First-principles data

Task: estimate the DFT-PBE result for B2 LiMg.
Answer: net magnetic moment μ 0.00 Bohr magnetons per atom

Q: What does DFT (r2SCAN) give for AuO2 (gold dioxide) (P4_2/mnm)?
A: The net magnetic moment μ is 0.00 Bohr magnetons per atom.

Q: What does DFT (r2SCAN) give for ScBeCH (P3m1)?
A: The net magnetic moment μ is 0.00 Bohr magnetons per atom.

Task: estimate the r2SCAN+rVV10 result for Ba2AlGe (Pmmn).
Answer: net magnetic moment μ 0.20 Bohr magnetons per atom

Task: estimate the DFT (r2SCAN) result for PuCoSb2 (P4/nmm).
Answer: net magnetic moment μ 0.00 Bohr magnetons per atom

Q: What does DFT-PBE give for RbPt2 (Fd-3m)?
A: The net magnetic moment μ is 0.00 Bohr magnetons per atom.

Task: estimate the DFT (r2SCAN) result for LaEr2S3F3 (P4/nmm) (remark: 4f moments left out).
Answer: net magnetic moment μ 0.00 Bohr magnetons per atom

Task: estimate the DFT-PBEsol result for zircon dysprosium vanadate (remark: 4f moments left out).
Answer: net magnetic moment μ 0.00 Bohr magnetons per atom

Q: What does r2SCAN+rVV10 give for Lu2Te3 (Fddd)?
A: The net magnetic moment μ is 0.00 Bohr magnetons per atom.

Q: What does DFT (r2SCAN) give for Hf2CSe (P6_3/mmc)?
A: The net magnetic moment μ is 0.00 Bohr magnetons per atom.

Task: estimate the DFT (r2SCAN) result for RaThN2 (R-3m).
Answer: net magnetic moment μ 0.00 Bohr magnetons per atom

Q: What does DFT (r2SCAN) give for CsGaF4 (Pmmn)?
A: The net magnetic moment μ is 0.00 Bohr magnetons per atom.

Q: What does DFT (r2SCAN) give for BaZnBr4 (Pnna)?
A: The net magnetic moment μ is 0.00 Bohr magnetons per atom.

Task: estimate the DFT (r2SCAN) result for HfTe3O8 (Ia-3).
Answer: net magnetic moment μ 0.00 Bohr magnetons per atom

Task: estimate the B3LYP result for Tm2SiO5 (P21/c) (remark: 4f moments left out).
Answer: net magnetic moment μ 0.00 Bohr magnetons per atom

Q: What does r2SCAN+rVV10 give for CaGaSiH (P3m1)?
A: The net magnetic moment μ is 0.00 Bohr magnetons per atom.

Q: What does r2SCAN+rVV10 give for YThBi4 (P4mm)?
A: The net magnetic moment μ is 0.00 Bohr magnetons per atom.

Q: What does DFT (r2SCAN) give for ScIrSn (P-62m)?
A: The net magnetic moment μ is 0.00 Bohr magnetons per atom.

Q: What does DFT (r2SCAN) give for K2NaAlP2 (Ibam)?
A: The net magnetic moment μ is 0.00 Bohr magnetons per atom.

Q: What does r2SCAN+rVV10 give for NbRuBi (I4/mmm) (remark: the magnetic order is undecided)?
A: The net magnetic moment μ is 0.00 Bohr magnetons per atom.

Q: What does r2SCAN+rVV10 give for NaInSe2 (R-3m)?
A: The net magnetic moment μ is 0.00 Bohr magnetons per atom.

Q: What does DFT (r2SCAN) give for Ru3Ge5As2 (I-43m)?
A: The net magnetic moment μ is 0.00 Bohr magnetons per atom.

Q: What does DFT (r2SCAN) give for ScIr2B2 (Fddd)?
A: The net magnetic moment μ is 0.00 Bohr magnetons per atom.

Task: estimate the r2SCAN+rVV10 result for TlSbF8 (P-1).
Answer: net magnetic moment μ 0.00 Bohr magnetons per atom

Q: What does DFT (r2SCAN) give for CuAl6 (Cmcm)?
A: The net magnetic moment μ is 0.00 Bohr magnetons per atom.

Task: estimate the r2SCAN+rVV10 result for Cs3Er2Cl9 (R-3c) (remark: 4f moments left out).
Answer: net magnetic moment μ 0.00 Bohr magnetons per atom

Q: What does DFT (r2SCAN) give for Sr2LuTaO6 (C2/m)?
A: The net magnetic moment μ is 0.00 Bohr magnetons per atom.

Q: What does DFT (r2SCAN) give for UAl2Si2 (Cmmm)?
A: The net magnetic moment μ is 0.00 Bohr magnetons per atom.

Task: estimate the DFT (r2SCAN) result for Li2TiN2 (P-3m1).
Answer: net magnetic moment μ 0.00 Bohr magnetons per atom

Q: What does r2SCAN+rVV10 give for BaBe2O3 (R3)?
A: The net magnetic moment μ is 0.00 Bohr magnetons per atom.

Task: estimate the r2SCAN+rVV10 result for MgZn2S3 (Cmc2_1).
Answer: net magnetic moment μ 0.00 Bohr magnetons per atom

Q: What does DFT (r2SCAN) give for AlPa2GeTe2 (P-4m2)?
A: The net magnetic moment μ is 0.00 Bohr magnetons per atom.